Calculated properties

monoclinic K2HfTiS4 in P2/m / MS0 (remark: doubtful: it includes the strain energy of another functional's geometry) / enthalpy of mixing ΔH_mix from the R-3m end members KHfS2 and KTiS2 -10.57 meV per atom